ZrWTi3C5 (R3m) by PET-MAD-S 1.6 (machine-learned potential) -> volume 11 Å^3/atom
C12H12Br2Cl2AuN2 (P-1, No. 2) by r²SCAN+D4 (remark: doubtful: it includes the strain energy of another functional's geometry) -> ΔHf -0.1 eV per atom